Computed values

formula  symmetry  functional  theoretical smallest direct band-gap energy Eg,dir [eV]
TaVH2Se4  P-6m2  HSE06  2.38